tetragonal ScTaPd₂Sn₂ [I4̄2d] | r2SCAN meta-GGA | formation enthalpy: -0.62 eV/atom
triclinic CsNiF₆ [P1̄] | r²SCAN+U | formation enthalpy: -1.65 eV/atom